Simulation summary

## Au2 Ba3 Bi2 (space group C2/m)
r²SCAN+rVV10 results
unscreened free-electron (Drude) plasma energy: 2.69 eV
lowest principal unscreened plasma frequency: 1.29 eV
lowest plasmon frequency: 10.04 eV
solar absorptance αs (opaque): 60 %
fraction of daylight transmitted by a 10-nm-thick film: 38 %
width of the hyperbolic region: 0.41 eV

## Cl6 Rb3 V1 (space group C2/c)
r²SCAN+U+rVV10 results
energy separation between the spin-up and spin-down valence band maxima: 0.84 eV
opposite-spin CBM relative to the overall CBM: 1.22 eV

## Sc2Co3Ga4 (space group Fmmm)
DFT-r2SCAN results
heat of formation: -0.39 eV per atom

## ScNi2RuC (space group P4/mmm)
DFT-r2SCAN results
ratio of absorption cross-section to particle volume for a small sphere suspended in water at wavelengths of 400 to 700 nm: 12 μm²/μm³
ratio of absorption cross-section to particle volume for a small sphere suspended in water at wavelengths of 700 to 1350 nm: 5.4 μm²/μm³